Task: estimate the LDA on rescaled PBEsol geometries result for the A step (close-packed, with a square microfacet) on the (111) surface of Ni [Fm-3m] (unreconstructed, one layer high) (remark: not checked against measurements; fitted to a few narrow terraces).
Answer: step-step interaction coefficient A (energy per unit length A/w², terrace width w) 93 meV Å